DFT results

## ordered Hf$_{0.5}$Zr$_{0.5}$SiO$_4$ (Cm), vanadium substituting for Si (site 2 of 2), 25% V doping
HSE06 hybrid DFT results
computed energy gap between occupied and unoccupied states: 3.310 eV
total spin moment per cell: 1 μB
largest atomic spin magnetic moment: 0.979 μB

## HgZnSeTe (R3m), Ag substituting for Zn, 1 in 7
DFT (PBE) results
computed energy gap between occupied and unoccupied states: 0.000 eV

## ordered Ga$_{0.5}$Al$_{0.5}$Sb (R3m), Si substituting for Ga, site fraction 1/7
DFT (PBE) results
computed energy gap between occupied and unoccupied states: 0.000 eV

## Sc$_4$Y$_3$N$_7$ (C2/m)
optB88-vdW results
computed energy gap between occupied and unoccupied states: 0.071 eV